Task: estimate the rev-vdW-DF2//r²SCAN+rVV10 result for the reaction Al* + 3 F* + Hdmae(g) → Al vacancy + AlF2(dmae)(g) + HF(g) (dmae = 2-dimethylaminoethoxide) at a top Al atom (originally bonded to 5 F) on α-AlF₃(01-12) (CN = 5 site) (cell area 1.92 nm²) (remark: r2SCAN+rVV10 missed its lab check on which materials etch).
Answer: net reaction energy per atom removed 3.98 eV